We ran DFT (r2SCAN) on Na1 S2 Sn1 in R-3m and found that its elastic shear modulus is 26.2 GPa, its E-modulus is 66.1 GPa, its Poisson ratio (ν) is 0.26, its density is 3.89 g/cm³, its incompressibility K is 46.3 GPa and its universal anisotropy index A^U is 0.49.